PBE0-D3(BJ)//ωB97X-D3(BJ) gives dissociative electron attachment to gas-phase TiCl2(NH2)2 producing TiCl2(NH2)⁻ and NH2 (remark: not checked against measurements) a minimum energy thermochemically required for the reaction at 0 K of 2.10 eV. PBE0-D3(BJ)//ωB97X-D3(BJ) predicts that the gas-phase ion-pair formation e⁻ + TiEtCl2 → TiEtCl⁺ + Cl⁻ + e⁻ (remark: not checked against measurements) has a minimum energy thermochemically required for the reaction at 0 K of 8.06 eV. B2GP-PLYP-D3(BJ)//ωB97X-D3(BJ) gives the gas-phase dissociative electron attachment e⁻ + AlCl(OiPr) → AlCl + OiPr⁻ (remark: not checked against measurements) a minimum energy thermochemically required for the reaction at 0 K of 1.18 eV. B2GP-PLYP-D3(BJ)//ωB97X-D3(BJ) predicts that the gas-phase dissociative ionization e⁻ + SiCpH3 → SiCpH2⁺ + H + 2 e⁻ (remark: not checked against measurements) has a minimum energy thermochemically required for the reaction at 0 K of 9.88 eV. ωB97M-V//ωB97X-D3(BJ) gives the gas-phase dissociative ionization e⁻ + CN → N + C⁺ + 2 e⁻ (parent molecule: cyano radical) (remark: not checked against measurements) a minimum energy thermochemically required for the reaction at 0 K of 18.77 eV. ωB97M-V//ωB97X-D3(BJ) gives the gas-phase dissociative ionization e⁻ + TaCl4(OPh) → TaCl3(OPh) + Cl⁺ + 2 e⁻ (remark: not checked against measurements) a minimum energy thermochemically required for the reaction at 0 K of 16.79 eV. PBE0-D3(BJ)//ωB97X-D3(BJ) predicts that the gas-phase dissociative electron attachment e⁻ + TaCl2(NMe2) → TaCl2⁻ + NMe2 (remark: not checked against measurements; a ground state's spin is unsure) has a minimum energy thermochemically required for the reaction at 0 K of 2.54 eV. B2GP-PLYP-D3(BJ)//ωB97X-D3(BJ) predicts that the gas-phase electron-impact dissociative ionization e + SiCl3Br → SiCl2Br⁺ + Cl + 2e (remark: not checked against measurements) has a minimum energy thermochemically required for the reaction at 0 K of 12.27 eV.